Calculated properties

HSE06 gives CuMnGaSe3 [Cm] a calculated bandgap energy of 1.48 eV.
r2SCAN predicts that LuFe2 [P63/mmc] has a calculated bandgap energy of 0.00 eV.